Simulation summary

Calculations on the zinc–beryllium complex ($\mathrm{Zn_{Ga}}$–$\mathrm{Be_{Ga}}$) in monoclinic Ga$_2$O$_3$ (most stable geometry for each charge state) with HSE06 hybrid DFT (remark: the pair may not be bound; not checked against measurements) yield a variation in defect formation energy with Fermi level at the top of the valence band, charge state -2, isotropic volume change of -1.5% of -43 meV, a variation in defect formation energy with Fermi level at the top of the valence band, charge state -2, isotropic volume change of +1.5% of 30 meV, a change in defect formation energy at -2% biaxial strain in the (001) plane for charge state -2, with the Fermi level at the VBM of -80 meV, a change in defect formation energy at +2% biaxial strain in the (001) plane for charge state -2, with the Fermi level at the VBM of -167 meV, a ΔE^f (q = -2, E$_F$ = E$_v$, σ ∥ [100], ε = -1%) of 7 meV and a ΔE^f (q = -2, E$_F$ = E$_v$, σ ∥ [100], ε = +1%) of -15 meV. With vdW-DF2, we obtain for adsorbed BCl$_3$ on clean IrO$_2$(110) (coverage 0.83 per nm², reacted: split into BCl2 (on Ir and O) and Cl (on Ir), 1 B-Cl bond opened) (remark: the same calculation in r2SCAN+rVV10 missed its lab check; the thin slab distorts; other products may be lower) an adsorption energy with surface reaction, referenced to the gas-phase molecule (exothermic negative) of -3.13 eV. Calculations on cyclo[CCH(O)CHCHCH]* → cyclo[CCHCHCHCH]* + O* on Cu(111) with harmonic transition-state theory on rev-vdW-DF2 (remark: this method missed its lab check on barriers) yield a log10 k$_{fwd}$ (s⁻¹) at 200 °C of 6.3, a log10 k$_{fwd}$ (s⁻¹) at 300 °C of 7.5, a log10 k$_{fwd}$ (s⁻¹) at 400 °C of 8.3 and a log10 k$_b$ (s⁻¹ per site, unit coverages) at 300 °C of 5.2. With HSE06 on r2SCAN+rVV10 geometries, we obtain for indium- and yttrium-codoped wurtzite AlN, with 16.7% and 16.7% of cation sites occupied, respectively (stress-free, one Al$_{32}$In$_8$Y$_8$N$_{48}$ SQS, homogeneous ferroelectric reversal along the path through the layered-hexagonal nonpolar reference) a calculated E$_g$ (at the transition state) of 2.77 eV. Calculations on the Ru/o-HfO$_2$/Ru stack in short circuit ((111)-oriented Pca2_1 film, (0001)-oriented metal) (6 cation planes thick, hcp Ru strained to fit the film, abrupt single-domain model, polarization counted from cubic fluorite, with 1/2 F added for each outermost cation at its top interface, polarized away from the top interface) with LDA on r2SCAN+rVV10 geometries (remark: the same calculation in HSE06 missed its lab check) yield an electron injection barrier at the electrode from which the polarization points away of 2.20 eV, an E$_C$ − E$_F$ at the interface that the polarisation points towards of 1.97 eV, a Schottky barrier for holes Φ$_{Bp}$ (P away from the contact) of 2.07 eV and a hole SBH at the interface on the head side of the polarization vector of 2.30 eV. With r2SCAN with HSE06 band edges, we obtain for Se on O's site in HfZrO4 (P-1) (an ordered alloy, on the 2i site with 1 Hf + 2 Zr + 1 O neighbours at a mean 2.20 Å, in the growth that favours it most, with chemical potentials relative to the elements of -0.21 eV for Se and -3.46 eV for O) (remark: not checked against measurements) an E$_f$(q = +3, E$_F$ = E$_{VBM}$) of -2.48 eV, an E$_f$(q = +2, E$_F$ = E$_{VBM}$) of -1.18 eV, an E$_f$(q = +1, E$_F$ = E$_{VBM}$) of 1.28 eV, an E$_f$(q = 0, E$_F$ = E$_{VBM}$) of 3.27 eV and a ΔH$_f$ (E$_F$ = E$_{VBM}$ + E$_g$/2) of 3.27 eV. Calculations on Si-H bond oxidation of an edge Si(OH)-H on an H-terminated ten-silicon cage cluster representing Si(100), by aqueous H$_2$O$_2$ with NH$_3$ (stepwise oxidation mechanism, with 3 additional explicit waters, etchant as a preformed complex at 1 M) with PBE0-D3(BJ)/SMD//B3LYP-D4 (remark: this method missed its lab check) yield a reactant-complex free energy at 25 °C, referenced to the free reactants of 8.5 kJ/mol, a Gibbs energy of activation for TS1 measured from the separated reactants (Si-O formation and H transfer, 25 °C) of 46.2 kJ/mol, a ΔG(separated reactants → intermediate adduct) at 25 °C of 35.4 kJ/mol, a G$_{rel}$ of TS2 (H–O formation + Si–H scission + O–O scission + H transfer, 25 °C, zero at isolated reactants) of 66.1 kJ/mol and a free energy of the product complex with respect to the isolated reactants at 25 °C of -420.1 kJ/mol. Calculations on the etch step (*Si)2(*SiH)SiH + H2O(g) + NH3(g) → (*Si)2(*SiH)Si(OH) + H2(g) + NH3(g) (H2O replacing H, with NH3 as the proton's relay) on dimer-reconstructed Si(100)-(2×1) surface with each dimer atom capped by one H (simulation cell with a 1.18 nm² cross-section parallel to the surface) with ωB97M-V//r2SCAN+rVV10 (remark: r2SCAN+rVV10 missed its lab check on barriers; the saddle may be that of another motion) yield a ΔE$_{TS}$ (relative to the separated reactants) of 0.28 eV.